First-principles data

Crystal, Symmetry, Functional, Result
Sc3Pd12Zn, P4/mmm, r²SCAN, NN Pd–Pd separation 2.74 Å; closest Pd–Zn contact distance 2.74 Å; closest Sc–Pd contact distance 2.79 Å
tetragonal SrNiSiN, P4/nmm, r²SCAN, closest Si–N contact distance 1.69 Å; closest Ni–Si contact distance 2.31 Å; closest Sr–N contact distance 2.62 Å
orthorhombic PdPtAuIn, Pmmm, r²SCAN, closest Pd–Au contact distance 2.84 Å; closest Pt–In contact distance 2.84 Å
orthorhombic NbV₄Ga, Cmmm, r²SCAN, NN V–V separation 2.57 Å; closest Nb–V contact distance 2.69 Å; closest V–Ga contact distance 2.71 Å